Q: What does HSE06 hybrid DFT give for C2 Ce1 Si1 (I-42d, no. 122)?
A: The formation energy is 0.08 eV per atom.

Task: estimate the r2SCAN+rVV10 result for Bi2 Ni1 S5 (P-1, no. 2).
Answer: atomic volume 22.8 Å3/atom

Q: What does r2SCAN+U give for Sr3NiO5 (Immm)?
A: The formation energy is -2.33 eV per atom.

Task: estimate the r2SCAN+U result for Fe4Ru2O11 (Cc).
Answer: calculated minimum direct energy gap 0.65 eV

Task: estimate the HSE06 hybrid DFT result for InAlS2 (P3m1).
Answer: calculated minimum direct energy gap 2.17 eV

Task: estimate the r2SCAN meta-GGA result for Mg3 O5 Zr1 (Pmma, no. 51).
Answer: calculated Eg 3.30 eV

Q: What does GGA-PBEsol give for K1 O24 Sr7 Ta2 V6 (R-3m, no. 166)?
A: The atomic volume is 11.6 Å3/atom.

Task: estimate the r2SCAN meta-GGA result for O1 Zn2 (P21, no. 4).
Answer: crystal density 6.25 g/cc, E_compound − E_competing phases 27 meV atom⁻¹, atomization energy per atom 2.99 eV per atom and DOS(EF) 0.08 per eV per atom

Q: What does r2SCAN meta-GGA give for GeSe2S (P-1)?
A: The formation energy is -0.20 eV per atom.

Q: What does r2SCAN meta-GGA give for the (010) surface plane of ZnAl2S4 (zinc aluminum sulfide) (Cmc21, no. 36)?
A: The surface energy per unit area is 0.15 J m-2.

Task: estimate the r2SCAN+rVV10 result for Fe1 In1 Ir1 S5 (P3m1, no. 156).
Answer: atomic volume 19.0 Å3/atom

Q: What does r2SCAN meta-GGA give for ScW2Ge (P-1)?
A: The formation energy is -0.40 eV per atom.

Task: estimate the r2SCAN+U result for ScVO(PO4) (C2/c).
Answer: shear modulus 86 GPa and elastic modulus (E) 218 GPa

Q: What does r2SCAN meta-GGA give for the (10-10) surface of Th2NiP2 (P63/mmc) (no spin)?
A: The surface energy per unit area is 1.55 J m-2.

Task: estimate the r2SCAN meta-GGA result for Co5 Cu4 Se8 (P4/mmm, no. 123) (remark: the magnetic order is undecided).
Answer: net magnetization 0.12 Bohr magnetons per atom

Task: estimate the r2SCAN meta-GGA result for Al3 Pt2 V1 (R-3m, no. 166) (remark: the magnetic order is undecided).
Answer: net magnetization 0.15 Bohr magnetons per atom

Q: What does r2SCAN meta-GGA give for Hf4 La3 N3 (R3, no. 146)?
A: The formation energy is -0.89 eV per atom.

Task: estimate the r2SCAN meta-GGA result for LaF (lanthanum monofluoride) (P21/c, no. 14).
Answer: crystal density 5.80 g/cc, E_compound − E_competing phases 42 meV atom⁻¹, atomization energy per atom 5.37 eV per atom and DOS(EF) 0.36 per eV per atom

Q: What does r2SCAN+U+rVV10 give for Bi2 Ni2 O5 (P21212, no. 18)?
A: The maximum local moment m_max is 1.62 μ_B, the net magnetization is 0.00 T and the energy change from FM to the most stable non-FM ordering is -37 meV per magnetic atom.

Task: estimate the r2SCAN meta-GGA result for CaHg2O3 (P-1).
Answer: net magnetization 0.00 Bohr magnetons per atom

Task: estimate the the learned potential PET-MAD, at its own relaxed structure and not DFT's result for Se4 Sr2 Zr1 (Pbam, no. 55).
Answer: mean atomic volume of the MLFF-optimized structure 28.57 Å3/atom, formation energy from a machine learning potential at its own optimized geometries -2.010 eV per atom and energy relative to competing phases from a machine-learning potential at its own optimized geometries 35 meV atom⁻¹

Q: What does r2SCAN meta-GGA give for Nb1 O5 V1 (Pnma, no. 62)?
A: The crystal density is 3.22 g/cc, the E_compound − E_competing phases is -35 meV atom⁻¹ and the atomization energy per atom is 6.33 eV per atom.

Q: What does r2SCAN+rVV10 give for MnTa9Nb2S6 (Pma2)?
A: The crystal density is 11.10 g/cc, the E_compound − E_competing phases is 91 meV atom⁻¹, the atomization energy per atom is 6.83 eV per atom and the DOS(EF) is 0.46 per eV per atom.

Task: estimate the r2SCAN+rVV10 result for InAlSe2S (C2/m).
Answer: crystal density 4.57 g/cc and atomization energy per atom 3.86 eV per atom